## diamond cubic silicon [Fd-3m], Al interstitial, charge +2, spin 1/2, about Td symmetry, nucleus: Si with 4 Si at 2.36 to 2.43 Å and 1 Al at 2.48 Å, 2.48 Å from the atom with the most spin, mean of 4 alike
r2SCAN on HSE06 geometries results
remark: the isotropic part lacks core polarization
Si-29 contact hyperfine constant: -55.0 MHz
A_dip(²⁹Si) (A∥ = A_iso + 2A_dip): 1.11 MHz

## 4H-silicon carbide, defect pair of a P dopant on a Si site and the N interstitial, 4H polytype, charge +1, spin 1/2, on the quasi-cubic site of Si, about C1 symmetry, nucleus: Si with 4 C at 1.82 to 1.89 Å, 1.82 Å from the atom with the most spin
r2SCAN on HSE06 geometries results
remark: the isotropic part lacks core polarization
Si-29 contact hyperfine constant: 33.9 MHz
A_dip(²⁹Si) (A∥ = A_iso + 2A_dip): 1.36 MHz

## alpha-quartz SiO2 [P3221], F on O's site next to F on O's site, charge -1, spin 1/2, about C1 symmetry, nucleus: Si with 1 F at 1.65 Å, 2 O at 1.70 Å and 1 Si at 2.35 Å, part of the defect and with the most spin
PBEsol on HSE06 geometries results
remark: this charge is never the stable one; the isotropic part lacks core polarization
Si-29 contact hyperfine constant: -542 MHz
A_dip(²⁹Si) (A∥ = A_iso + 2A_dip): -37.5 MHz

## zinc-blende SiGe, defect pair of the Ge vacancy and the F interstitial, an ordered alloy, charge -1, spin 1, about Cs symmetry, nucleus: Si with 1 F at 1.63 Å and 3 Si at 2.34 Å, part of the defect, 4.12 Å from the atom with the most spin
r2SCAN on HSE06 geometries results
remark: the isotropic part lacks core polarization
Si-29 contact hyperfine constant: -0.83 MHz
A_dip(²⁹Si) (A∥ = A_iso + 2A_dip): 0.24 MHz

## beta-silicon nitride, Si-on-N antisite, charge +2, spin 1/2, on the N site with 3 Si at a mean 1.73 Å, about C1 symmetry, nucleus: Si with 3 N at 1.68 to 1.70 Å and 1 Si at 2.33 Å, 2.33 Å from the atom with the most spin
HSE results
remark: the isotropic part lacks core polarization
Si-29 contact hyperfine constant: -69.0 MHz
A_dip(²⁹Si) (A∥ = A_iso + 2A_dip): -19.4 MHz